DFT results

Ga₄AlN₂As₃ [R3m, #160] was studied in DFT-PBEsol, where its calculated band gap E_g equals 0.00 eV.
Within HSE06+D3, C5H11NO5 [Cc] is found to have a calculated band gap E_g of 7.02 eV.
Within DFT-HSE06, InAl₃BN₅ [Cm, #8] is found to have a calculated band gap E_g of 3.49 eV.
Ti2PdCuGa4 [Amm2] (on the lattice of Ti2PdAuGa4) was studied in MGGAC, where its calculated band gap E_g equals 0.00 eV.
Within mTASK, Sn₃PtS₆Se₂ [C2/m, #12] is found to have a calculated band gap E_g of 1.80 eV.
Rh₃AgCu₂Al₂ [Pmmm, #47] (uniaxial strain ε = +0.8% along [010]) was studied in DFT-HSE06, where its calculated band gap E_g equals 0.00 eV.
BaBe2ZnB2O6F2 [P-3] was studied in DFT-PBEsol, where its calculated band gap E_g equals 5.19 eV.
ZnHg4Se2Te3 [I-4m2] was studied in DFT-HSE06, where its calculated band gap E_g equals 0.17 eV.
LaPb [I4₁/amd, #141] was studied in DFT-PBEsol, where its calculated band gap E_g equals 0.00 eV.
TiMnSe8 [P422] was studied in DFT-HSE06, where its calculated band gap E_g equals 0.00 eV.
V₃In [P4/mmm, #123] (fixed Nb₃In cell) was studied in r2SCAN+SOC, where its calculated band gap E_g equals 0.00 eV. Experimentally, unstrained V3In (A15, Pm-3n) has a band gap of 0 eV (a metal, no gap).
CClN [I4mm, #107] was studied in HSE06+D3, where its calculated band gap E_g equals 7.11 eV.
Sn₇Pb₂Si₅ [R3m, #160] (fixed Sn₇Ge₂Si₅ cell) was studied in BEEF-vdW, where its calculated band gap E_g equals 0.00 eV.
Within HSE06+D3, C₆H₈N₂O₂ [P2₁/c, #14] ((010) in-plane biaxial strain of +1%) is found to have a calculated band gap E_g of 3.27 eV.
diarsenic pentaselenide [C2/m, #12] was studied in rev-vdW-DF2, where its calculated band gap E_g equals 0.00 eV.
PbAl₂ZrO₆ [R32, #155] was studied in QSGW, where its calculated band gap E_g equals 4.27 eV.
Ti₂GaN MAX phase (uniaxial strain ε = +1.6% along [11̄00]) was studied in HISS+SOC, where its calculated band gap E_g equals 0.00 eV.
Within DFT-r2SCAN, Sn₂Ge₃SSe₄ [R3m, #160] ((101̄0) in-plane biaxial strain of -1.2%) is found to have a calculated band gap E_g of 0.29 eV.
Within DFT-HSE06, Bi₂InO₄F [C2/m, #12] ((001) in-plane biaxial strain of -0.8%) is found to have a calculated band gap E_g of 3.41 eV.
Within DFT-PBEsol, HgGaSe₂ [I4/mcm, #140] (external pressure of 8 GPa) is found to have a calculated band gap E_g of 0.00 eV.
MgAu5Sn [P4/mmm] was studied in HSEsol, where its calculated band gap E_g equals 0.00 eV.
Li₇TaO₆ [R3, #146] (+4.5% shear, axes [112̄0] and [11̄00]) was studied in DD-r2SCANH, where its calculated band gap E_g equals 7.57 eV.
Pb₃SnTe₄ [C2/m, #12] ((001) in-plane biaxial strain of +1%) was studied in DFT-HSE06, where its calculated band gap E_g equals 0.85 eV.
Within DFT-HSE06, RbBrF₂ [R3̄m, #166] (fixed CsBrF₂ cell) is found to have a calculated band gap E_g of 4.73 eV.
Within HSE06+D3(BJ), SnPtS₂Se₂ [Pm, #6] (fixed TiPtS₂Se₂ cell) is found to have a calculated band gap E_g of 1.09 eV.
t-zirconium(IV) oxide was studied in DSH, where its calculated band gap E_g equals 6.57 eV. When ZrO2 (P42/nmc) is measured, the band gap is 5.8 eV (tetragonal).
C4H6I2N2Zn [Cmcm] (at 8 GPa) was studied in RS-DDH, where its calculated band gap E_g equals 4.98 eV.
Within DFT (LDA), Fe₂Co₃Ga [P3̄m1, #164] ((0001) in-plane biaxial strain of +3%) is found to have a calculated band gap E_g of 0.00 eV.
Within DFT-PBEsol, Sr₃Fe₂SnSe₉ [P3̄m1, #164] is found to have a calculated band gap E_g of 0.00 eV.
Within SOGGA11, C₂₀H₁₄P₂O₂ [P1̄, #2] is found to have a calculated band gap E_g of 1.42 eV.
CoNiSi [P6₃/mmc, #194] was studied in SCAN, where its calculated band gap E_g equals 0.00 eV.
Within DFT-r2SCAN, VO2 [Cmcm] (+2.25% biaxial strain in the (001) plane) is found to have a calculated band gap E_g of 0.00 eV. Experiment gives unstrained VO2 (monoclinic) a band gap of 0.6 eV (semiconducting phase, approximate value).